Simulation summary

| Formula | Symmetry | Method | Remark | Energy of mixing from GaN and GaP in the Fm-3m structure [meV/atom] |
|---|---|---|---|---|
| Ga4PN3 | Pm-3m, no. 221 | r²SCAN+SOC | doubtful: the cell and its end members may not have kept one structure | 407.1 |